DFT results

a-Ta2O5 with a surface OH coverage of 4.7 per nm², reaction O-[C5H13O2Si]* + MoCl5 → O-MoCl4* + [C5H13O2Si]Cl at a full inhibitor layer of trimethoxy(propyl)silane (bound by Si(nPr)(OMe)3 + H* → SiC5H13O2* + CH4O; 1.6 per nm²), 1.27 nm² supercell
functional: r2SCAN+rVV10
remark: an unconfirmed saddle; one patch of a glass that a learned potential made; the slab has a lower form
dTS(Si–Cl), reacting atoms: 2.27 angstrom
dTS(Mo–O), reacting atoms: 1.80 angstrom
dTS(Si–O), reacting atoms: 2.13 angstrom
dTS(Mo–Cl), reacting atoms: 2.59 angstrom

methylated amorphous SiO2 (a model of SiOCH), with 2.8 Si-CH3 and 1.4 OH per nm², carrying the product of O-H* + Mo(PhEt)2 → O-Mo(PhEt)(PhEt·H)*, reaction Mo(PhEt)(PhEt·H)* + H2 → Mo(PhEt·H)(H2)* + PhEt (with the co-reactant's H-H bond parted), 1.45 nm² supercell
functional: optB88-vdW//r2SCAN+rVV10
remark: not checked against measurements; one patch of a glass that a learned potential made; the precursor's own reaction is doubtful; the slab may have a lower form
ΔE_rxn (separated reactants → adsorbed products): -0.10 eV
ΔE, separated reactants → separated products: 0.64 eV
byproduct desorption energy, E_des: 0.74 eV

clean (100) surface of TiN, bis(cyclopentadienyl)nickel adsorbed on a full inhibitor layer of aniline (bound by aniline → C6H6N* + ½ H2; 4.5 per nm²), less one molecule per cell,, 1.78 nm² supercell
functional: optB88-vdW//r2SCAN+rVV10
remark: not checked against measurements
non-dissociative adsorption energy (negative if bound): -0.85 eV

amorphous HfO2 with 6.7 OH per nm², (cyclopentadienyl)trimethoxohafnium adsorbed on a full inhibitor layer of (dimethylamino)trimethylsilane (bound by SiMe3(NMe2) + H* → SiC3H9* + C2H7N; 2.5 per nm²), 1.19 nm² cell
functional: r2SCAN+rVV10
remark: one patch of a glass that a learned potential made
shortest distance from the molecule's O to the surface's H: 2.15 angstrom
height of the precursor Hf atom above the topmost heavy atom of the undisturbed layer: -0.2 angstrom
Q_Bader(adsorbate): -0.01 e

bare Ru(0001), bis(hexafluoroacetylacetonato)copper adsorbed on a full inhibitor layer of (dimethylamino)trimethylsilane (bound by SiMe3(NMe2) → SiC5H14N* + ½ H2; 1.9 per nm²), less one molecule per cell,, 1.57 nm² cell
functional: r2SCAN+rVV10
remark: not checked against measurements
non-dissociative adsorption energy (negative if bound): -3.57 eV

bare Rh(111) surface, reaction Ru(EtCp)2 → Ru(EtCp)* + EtCp* (Ru(EtCp)2 = bis(ethylcyclopentadienyl)ruthenium), A = 0.99 nm², P = 10 Pa
functional: transition-state theory on optB88-vdW//r2SCAN+rVV10
remark: r2SCAN+rVV10 missed its lab check on sticking probabilities; a higher saddle may lie on the way; crowded by its periodic images; its electronic state is in doubt; r2SCAN+rVV10's magnetism here may be an artefact; the adsorbed molecule has a nearly broken bond
Arrhenius activation energy of the surface reaction starting from the adsorbed state at 250 °C: 0.15 eV
log10(k/s⁻¹) from the adsorbed state at 250 °C: 11.8

bare W(110) surface, reaction [C3H4F3S]* + HfCl4 → Cl* + [C3H4F3S]HfCl3 at a full inhibitor layer of CF3C2H4SH (bound by CF3C2H4SH → C3H4SF3* + ½ H2; 6.1 per nm²), A = 1.48 nm², P = 10 Pa
functional: transition-state theory on rev-vdW-DF2//r2SCAN+rVV10
remark: not checked against measurements; a structure isn't fully relaxed; from a constrained structure, not a true saddle; with estimated vibrations
log10(k/s⁻¹) from the adsorbed state at 250 °C: -36.0

hydroxylated monoclinic ZrO2(-111), with 4.5 bridging OH per nm², carrying the product of O-H* + Mo(MeCp)(CO)2(NO) → O-Mo(CO)2(NO)* + MeCpH, H2 adsorbed, 1.33 nm² cell, gas at 10 Pa
functional: transition-state theory on HSE06-D3(BJ)//r2SCAN+rVV10
remark: not checked against measurements; the reference surface relaxed to a lower form
lg θeq for molecular adsorption at 250 °C, with no reactions considered: -6.7

bare Cu(110) surface, reaction Ru(tmm)(CO)3 → Ru(CO)3* + tmm* (Ru(tmm)(CO)3 = tricarbonyl(trimethylenemethane)ruthenium), 1.08 nm² supercell
functional: optB88-vdW//r2SCAN+rVV10
remark: r2SCAN+rVV10 missed its lab check on barriers; a higher saddle may lie on the way; crowded by its periodic images
transition-state energy relative to the separated reactants: -1.77 eV

clean (110) surface of RuO2, reaction HfCl4 → HfCl3* + Cl* at a full inhibitor layer of aniline (bound by aniline → C6H6N* + H*; 1.7 per nm²), 1.18 nm² supercell
functional: r2SCAN+rVV10
remark: not checked against measurements; an unconfirmed saddle; r2SCAN+rVV10's magnetism here may be an artefact; the inhibitors move aside, over an unknown barrier
transition-state energy relative to the separated reactants: -2.68 eV
ΔE‡ (from the adsorbed state): 0.36 eV
inhibitor-induced shift in transition-state energy (inhibited minus uninhibited surface, each at its best site): 0.48 eV

Si(100)-2×1:Cl, with a single Cl on every dimer atom, methoxo(methyl)bis(methylcyclopentadienyl)hafnium adsorbed, 1.18 nm² supercell
functional: r2SCAN+rVV10
shortest distance from the molecule's H to the surface's Cl: 2.78 angstrom

a-Al2O3 with a surface OH coverage of 7.2 per nm², reaction O-H* + Si3H8 → O-SiH(SiH3)2* + H2, A = 1.11 nm², P = 10 Pa
functional: transition-state theory on ωB97M-V//r2SCAN+rVV10
remark: r2SCAN+rVV10 missed its lab check on sticking probabilities; a higher saddle may lie on the way; an unconfirmed saddle; an upper limit; from a constrained structure, not a true saddle; includes a surface proton's move; one patch of a glass that a learned potential made; other bonds change too; the slab has a lower form
log10 of the net turnover frequency in s⁻¹ at 150 °C, neglecting competing reactions: -6.5
log10 of the net turnover frequency in s⁻¹ at 250 °C, neglecting competing reactions: -5.6
log10 of the net turnover frequency in s⁻¹ at 350 °C, neglecting competing reactions: -5.0
log10 of the net turnover frequency in s⁻¹ at 450 °C, neglecting competing reactions: -4.5

Mo(110)-(2×1)-O (0.5 ML, threefold hollow sites), reaction HfCp(NMe2)3 → Hf(NMe2)3* + C5H5* (HfCp(NMe2)3 = (cyclopentadienyl)tris(dimethylamido)hafnium), 1.12 nm² supercell
functional: RPBE//r2SCAN+rVV10
remark: r2SCAN+rVV10 missed its lab check on barriers; a higher saddle may lie on the way; crowded by its periodic images; the saddle may be that of another motion
ΔE‡ (from the adsorbed state): 0.76 eV
transition-state energy relative to the separated reactants: 2.71 eV

Ge(100)-2×1:H, with a single H on every dimer atom, reaction Ge-H* + aniline → Ge-NHPh* + H2, A = 1.28 nm², P = 10 Pa
functional: transition-state theory on HSE06-D3(BJ)//r2SCAN+rVV10
remark: r2SCAN+rVV10 missed its lab check on sticking probabilities; a lower path may exist; with estimated vibrations
log10 of the net turnover frequency in s⁻¹ at 150 °C, neglecting competing reactions: -19.4
log10 of the net turnover frequency in s⁻¹ at 250 °C, neglecting competing reactions: -15.8
log10 of the net turnover frequency in s⁻¹ at 350 °C, neglecting competing reactions: -13.3
log10 of the net turnover frequency in s⁻¹ at 450 °C, neglecting competing reactions: -11.5

uncovered cubic TaN(100) in a distorted form, reaction Hf(NMe2)4 → C8H23HfN4* + H* (by C-H scission, on the surface's metal atoms; Hf(NMe2)4 = tetrakis(dimethylamido)hafnium) at a full inhibitor layer of bis(dimethylamino)dimethylsilane (bound by SiMe2(NMe2)2 → SiC4H12N* + C2H6N*; 1.3 per nm²), 1.54 nm² supercell
functional: r2SCAN+rVV10
remark: not checked against measurements; a product has no bond to the surface, and might desorb; its electronic state is in doubt; the ideal slab's distortion is peculiar to this cell
ΔE_rxn (separated reactants → adsorbed products): 0.08 eV

w-CoO(0001) with a bridging OH density of 5.7 × 10¹⁴ cm⁻² (Co native oxide model), reaction O-H* + MoO2Cl2 → O-MoO2Cl* + HCl at a full inhibitor layer of 3-hexyne (bound by hexyne + H* → C6H11*; 2.8 per nm²), 1.40 nm² supercell
functional: r2SCAN+rVV10
remark: an unconfirmed saddle
atoms-in-molecules (AIM) charge of the reacting O atom at the transition state: -1.21 e
atoms-in-molecules (AIM) charge of the reacting H atom at the transition state: 0.54 e
atoms-in-molecules (AIM) charge of the reacting Mo atom at the transition state: 2.45 e
atoms-in-molecules (AIM) charge of the reacting Cl atom at the transition state: -0.60 e

amorphous Si3N4 surface with 4.3 NH2 nm⁻² and 4.3 NH nm⁻², bis(ethylcyclopentadienyl)ruthenium adsorbed on a full inhibitor layer of (3-aminopropyl)triethoxysilane (bound by APTES → SiC9H22NO3* + H*; 1.7 per nm²), less one molecule per cell,, A = 1.16 nm², P = 10 Pa
functional: transition-state theory on optB88-vdW//r2SCAN+rVV10
remark: not checked against measurements; one patch of a glass that a learned potential made; the slab has a lower form; with estimated vibrations
lg θeq for molecular adsorption at 250 °C, with no reactions considered: -0.7